DFT results

Calculations on the ligand transfer F* + HCOOH → HCOO* + HF, which hands HCOO to a top Ga atom (originally bonded to 5 F) on GaF3(01-12) at its fivefold site (2.01 nm² cell) with r2SCAN+rVV10 yield a length of the new O-Ga bond in the product of 1.92 Å.